First-principles data

With MACE-MPA-0 (machine-learned potential), we obtain for MnPtFe6 (P-6m2, No. 187) a lowest optical phonon at the zone centre (negative if imaginary) of 81.39 cm⁻¹.
Calculations on MnAlSn (P4/nmm) (spins parallel) with HSE yield a magnetic moment of 1.04 μB/atom.